When Nb2PdTe5 (C2/m) is calculated with r2SCAN+rVV10, the plasma frequency is 1.08 eV, the rms Fermi velocity is 1.86 ×10⁵ m/s, the resistivity times mean free path is 88.0 ×10⁻¹⁶ Ω m², the lowest plasma frequency is 0.89 eV, the highest plasma frequency is 1.21 eV and the resistivity times mean free path along best axis is 70.2 ×10⁻¹⁶ Ω m².
We ran r2SCAN on Pt7AuBi2Sb2 (I4/mmm) and found that its plasma frequency is 4.44 eV, its rms Fermi velocity is 5.36 ×10⁵ m/s, its resistivity times mean free path is 15.2 ×10⁻¹⁶ Ω m², its lowest plasma frequency is 2.55 eV, its highest plasma frequency is 5.13 eV and its resistivity times mean free path along best axis is 11.5 ×10⁻¹⁶ Ω m².
We ran r2SCAN on RhY5Zn4 (P4/mmm) and found that its plasma frequency is 4.02 eV, its rms Fermi velocity is 4.27 ×10⁵ m/s, its resistivity times mean free path is 13.9 ×10⁻¹⁶ Ω m², its lowest plasma frequency is 3.16 eV, its highest plasma frequency is 4.39 eV and its resistivity times mean free path along best axis is 12.1 ×10⁻¹⁶ Ω m².
When BaGe2Mg4 (P4_2/mnm) is calculated with r2SCAN, the plasma frequency is 2.94 eV, the rms Fermi velocity is 4.63 ×10⁵ m/s, the resistivity times mean free path is 28.8 ×10⁻¹⁶ Ω m², the lowest plasma frequency is 2.57 eV, the highest plasma frequency is 3.10 eV and the resistivity times mean free path along best axis is 27.5 ×10⁻¹⁶ Ω m².